{"formula": "Bi₂CNSc₄", "sg": "P3̄m1", "xc": "r2SCAN", "permittivity at 633 nm (ε1)": 0.17, "permittivity at 633 nm (ε2)": 12}